Simulation summary

Within an optimally tuned hybrid (PBE-based, with a spin-orbit correction), As2Te2S (R-3m) is found to have a calculated direct–fundamental bandgap difference (optimally tuned hybrid functional) of 0.04 eV.

Within an optimally tuned hybrid (PBE-based, with a spin-orbit correction), K2VSbSe2S3 (Pnma) is found to have a calculated direct–fundamental bandgap difference (optimally tuned hybrid functional) of 0.00 eV.

Within an optimally tuned hybrid (PBE-based, with a spin-orbit correction), ordered Ga0.5Al0.5Sb (I-42d) is found to have a calculated direct–fundamental bandgap difference (optimally tuned hybrid functional) of 0.11 eV.

LiMg2Hf2TaN6 (Fddd) was studied in an optimally tuned hybrid (PBE-based, with a spin-orbit correction), where its calculated direct–fundamental bandgap difference (optimally tuned hybrid functional) equals 0.00 eV.

Sr3Bi4Sb2O18 (P321) was studied in an optimally tuned hybrid (PBE-based, with a spin-orbit correction), where its calculated direct–fundamental bandgap difference (optimally tuned hybrid functional) equals 0.05 eV.

BiScSnO6 (P321) was studied in an optimally tuned hybrid (PBE-based, with a spin-orbit correction), where its calculated direct–fundamental bandgap difference (optimally tuned hybrid functional) equals 0.02 eV.

Cs3Al3Sb4 (P2_1/c) was studied in an optimally tuned hybrid (PBE-based, with a spin-orbit correction), where its calculated direct–fundamental bandgap difference (optimally tuned hybrid functional) equals 0.00 eV.

Within an optimally tuned hybrid (PBE-based, with a spin-orbit correction), ordered Cd0.2Zn0.8S (I-4) is found to have a calculated direct–fundamental bandgap difference (optimally tuned hybrid functional) of 0.00 eV.

Within an optimally tuned hybrid (PBE-based, with a spin-orbit correction), zircon-type hafnium orthosilicate is found to have a calculated direct–fundamental bandgap difference (optimally tuned hybrid functional) of 0.40 eV.

delafossite cuprous aluminate (R-3m) was studied in an optimally tuned hybrid (PBE-based, with a spin-orbit correction), where its calculated direct–fundamental bandgap difference (optimally tuned hybrid functional) equals 0.42 eV.

magnesium acetylide (P4_2/mnm) was studied in an optimally tuned hybrid (PBE-based), where its calculated direct–fundamental bandgap difference (optimally tuned hybrid functional) equals 0.17 eV, its tuned fraction of short-range exact exchange equals 35.3 % and its spread of the Wannier function used for tuning equals 1.76 Å².

Within an optimally tuned hybrid (PBE-based), MgBeSi2N4 (Pc) is found to have a calculated direct–fundamental bandgap difference (optimally tuned hybrid functional) of 0.30 eV, a tuned fraction of short-range exact exchange of 29.4 % and a spread of the Wannier function used for tuning of 1.23 Å².